DFT results

| Crystal | Space group | Theory | Result |
|---|---|---|---|
| orthorhombic Au2SrGeS4 | I222 | r²SCAN+rVV10 and r²SCAN | elastic stiffness C44 4.4 GPa; elastic stiffness C55 13.8 GPa; elastic stiffness C66 8.9 GPa |
| β-GaO(OH) | Pmn21 | r2SCAN | elastic stiffness C11 362 GPa; elastic stiffness C12 85.3 GPa; elastic stiffness C13 116 GPa; elastic stiffness C22 263 GPa; elastic stiffness C23 56.6 GPa; elastic stiffness C33 272 GPa |
| monoclinic AgBaB3S6 | Cc | r2SCAN | elastic stiffness C46 2.5 GPa |
| CuAu-type GaInAs2 | - | r²SCAN+rVV10 and r²SCAN | elastic stiffness C11 121 GPa; elastic stiffness C12 26.7 GPa; elastic stiffness C13 50.6 GPa; elastic stiffness C33 101 GPa; elastic stiffness C44 46.6 GPa; elastic stiffness C66 24.1 GPa |
| monoclinic C3H5N5O3Zn | Cc | r²SCAN+rVV10 and r²SCAN | elastic stiffness C11 83.7 GPa; elastic stiffness C12 39.8 GPa; elastic stiffness C13 29.3 GPa; elastic stiffness C22 64.8 GPa; elastic stiffness C23 23.9 GPa; elastic stiffness C33 41.9 GPa |
| monoclinic Ti2ZrPb3O9 | Cm | r2SCAN | elastic stiffness C11 118 GPa; elastic stiffness C12 66.2 GPa; elastic stiffness C13 64.5 GPa; elastic stiffness C22 250 GPa; elastic stiffness C23 78.1 GPa; elastic stiffness C33 232 GPa |
| monoclinic ZnCdSe2 | Cm | r²SCAN+rVV10 and r²SCAN | elastic stiffness C44 25.3 GPa; elastic stiffness C55 22.0 GPa; elastic stiffness C66 15.0 GPa; elastic stiffness C15 2.6 GPa; elastic stiffness C25 6.5 GPa; elastic stiffness C35 -9.6 GPa |
| monoclinic GeNb2O6 | Cc | r2SCAN | elastic stiffness C44 82.4 GPa; elastic stiffness C55 53.5 GPa; elastic stiffness C66 57.5 GPa; elastic stiffness C15 14.0 GPa; elastic stiffness C25 8.5 GPa; elastic stiffness C35 19.3 GPa |
| cubic FeMnTaGe | F-43m | r2SCAN | elastic stiffness C11 438 GPa; elastic stiffness C12 161 GPa; elastic stiffness C44 137 GPa |
| tetragonal SnMnAg2S4 | I-4 | r²SCAN and HSE06 | elastic stiffness C11 69.3 GPa; elastic stiffness C12 52.8 GPa; elastic stiffness C13 51.9 GPa; elastic stiffness C33 67.5 GPa; elastic stiffness C44 18.6 GPa; elastic stiffness C66 22.4 GPa |
| monoclinic MoLaO4Br | Pc | r2SCAN | elastic stiffness C11 133 GPa; elastic stiffness C12 30.1 GPa; elastic stiffness C13 47.4 GPa; elastic stiffness C22 101 GPa; elastic stiffness C23 63.9 GPa; elastic stiffness C33 116 GPa |
| monoclinic CrAgP2Se6 | C2 | r²SCAN+rVV10 and PBEsol+U | elastic stiffness C46 -0.7 GPa |
| tetragonal AlInMnS4 | I-4 | r²SCAN and HSE06 | elastic stiffness C11 54.3 GPa; elastic stiffness C12 32.6 GPa; elastic stiffness C13 30.2 GPa; elastic stiffness C33 58.2 GPa; elastic stiffness C44 28.4 GPa; elastic stiffness C66 31.2 GPa |
| orthorhombic MoLa3O7 | P2_12_12_1 | r²SCAN+U and HSE06 | elastic stiffness C11 139 GPa; elastic stiffness C12 60.0 GPa; elastic stiffness C13 89.6 GPa; elastic stiffness C22 226 GPa; elastic stiffness C23 116 GPa; elastic stiffness C33 225 GPa |
| SbBO3 | Cc | r²SCAN+rVV10 and r²SCAN | elastic stiffness C46 2.6 GPa |
| orthorhombic Rb6Si10O23 | Amm2 | r2SCAN | elastic stiffness C11 99.5 GPa; elastic stiffness C12 -0.7 GPa; elastic stiffness C13 5.4 GPa; elastic stiffness C22 95.3 GPa; elastic stiffness C23 34.8 GPa; elastic stiffness C33 87.9 GPa |